GdSI in Pmmn was studied in HSE, where its theoretical band gap equals 3.54 eV.
HgMg₂Se₃ in I4̄m2 was studied in DD-r²SCANH with spin-orbit coupling, where its theoretical band gap equals 2.38 eV.
Bi₃TlO₄Cl₂ in Amm2 was studied in HSE, where its theoretical band gap equals 2.40 eV.
Within DD-RSH-CAM with spin-orbit coupling, cadmium hafnate (CdHfO₃) in Pnma is found to have a theoretical band gap of 4.98 eV.